formula & case & theory & remark & result \\
\hline
hydroxylated monoclinic HfO2(001), with 7.6 bridging OH per nm² & C atom (bonded to 3 H and C) of intact adsorbed EtOH, coverage 0.95 per nm² & r2SCAN+rVV10 & - & C–H bond length 1.09 Å; internuclear distance of the carbon-carbon bond 1.51 Å; height above the topmost non-hydrogen atom of the adsorbate-free surface 2.6 Å \\
bare (101) surface of anatase TiO2 & C atom (bonded to 3 H and Si; one of 3 alike) of intact adsorbed SiMe3(NMe2), coverage 0.86 per nm² & r2SCAN+rVV10 & - & C–H bond length 1.09 Å; C–Si bond length 1.88 Å; height above the topmost non-hydrogen atom of the adsorbate-free surface 4.5 Å \\
H-covered Ru(0001) (θ = 1 ML, fcc sites) & C atom (in C12H31MoN4, which has no bond to the surface; bonded to 3 H and N; C-N 1.48 Å; one of 3 alike) of reacted Mo(NtBu)2(NMe2)2 (turned into C12H31MoN4 (with H from the slab, with no bond to the surface)), coverage 0.63 per nm² & r2SCAN+rVV10 & other products may be lower & C–H bond length 1.09 Å; height above the topmost non-hydrogen atom of the adsorbate-free surface 3.7 Å \\
bare Si0.5Ge0.5(100), with buckled dimers (p(2×2)) & C atom (bonded to 3 H and C; one of 2 alike) of intact adsorbed Ru(EtCp)2, coverage 0.82 per nm² & r2SCAN+rVV10 & one random arrangement of the alloy; partly dissociated, with a bond stretched by over 18% & C–H bond length 1.09 Å; internuclear distance of the carbon-carbon bond 1.53 Å; height above the topmost non-hydrogen atom of the adsorbate-free surface 3.4 Å \\
pristine AlN (10-10) facet & C atom (bonded to H and 2 C, and to Al of the surface; C-C 1.41 to 1.48 Å, C-surface Al 2.14 Å) of adsorbed Pt(MeCp)Me3 (with a ligand detached from its metal), coverage 1.08 per nm² & r2SCAN+rVV10 & partly dissociated, with a bond stretched by over 18% & C–H bond length 1.09 Å; height above the topmost non-hydrogen atom of the adsorbate-free surface 1.9 Å \\
clean CoSi2(111) with the surface stacking sequence Si/Co/Si & C atom (bonded to H and 2 C; one of 4 alike) of intact adsorbed benzotriazole, coverage 0.91 per nm² & r2SCAN+rVV10 & - & C–H bond length 1.08 Å; internuclear distance of the carbon-carbon bond 1.39 Å; height above the topmost non-hydrogen atom of the adsorbate-free surface 3.7 Å \\
α-cristobalite SiO2(101) surface with 4.9 OCH3 groups per nm² & surface C atom (bonded to 3 H, and to Cl of the adsorbate; 0.4 Å above the adsorbate-free surface's top heavy atom) beside reacted BCl3 (split into BCl2 (on O) and CH3Cl (with CH3 from the slab, with no bond to the surface)), coverage 0.61 per nm² & r2SCAN+rVV10 & other products may be lower & C–H bond length 1.09 Å; bond length between surface C and adsorbate Cl 1.79 Å \\
hydroxylated hexagonal La2O3(0001) (10.0 OH/nm²) & C atom (bonded to 3 H and C; one of 2 alike) of intact adsorbed acetylacetone (enol), coverage 0.83 per nm² & r2SCAN+rVV10 & one of several forms of this termination; the surface is metastable, as it has a lower form; at best metastable, as a reacted form is lower; a bond of the surface opens & C–H bond length 1.09 Å; internuclear distance of the carbon-carbon bond 1.53 Å; height above the topmost non-hydrogen atom of the adsorbate-free surface 2.0 Å \\